According to GGA-PBEsol, P42/nmc tetragonal HfO₂, Tm on 12.5% of cation sites, compensating O vacancies on 3.12% of O sites (fully relaxed, single Hf₂₈Tm₄O₆₂ SQS) (remark: the same calculation in r2SCAN+rVV10 missed its lab check; the tetragonal cell is distorted, and is tetragonal only on average; the cell is held, and may deform if free; nearer to cubic than to tetragonal) has a mean strain-clamped static permittivity, electronic plus ionic of 28.9, a smallest principal value of εr^S (static) of 25.9, a middle eigenvalue of the static dielectric tensor at fixed strain of 28.9 and a largest principal static dielectric constant at fixed strain of 31.9.
According to scalar-relativistic PBE0, an isolated pair of neutral F and Cu atoms (lowest electronic state found, relative to the separate atoms) (remark: not checked against measurements) has an E_int at R = 0.45 Å of 688.5 eV, an E_int at R = 0.5 Å of 490.8 eV, an E_int at R = 0.6 Å of 265.8 eV, an E_int at R = 0.7 Å of 153.2 eV, an E_int at R = 0.8 Å of 90.87 eV and an E_int at R = 0.9 Å of 53.19 eV.
According to ωB97M-V//ωB97X-D3(BJ), the gas-phase dissociation Pd(allyl)(NH2)⁺ → Pd(allyl)⁺ + NH2 (remark: not checked against measurements) has a dissociation energy at 0 K of 1.72 eV.
At the r2SCAN+rVV10//PBE0-D3(BJ) level, the gas-phase reaction SiH3OH → SiH2O + H2 (remark: the same calculation in ωB97M-V missed its lab check on main-group barriers) shows a ΔH‡(298 K), single step of 253.3 kJ/mol.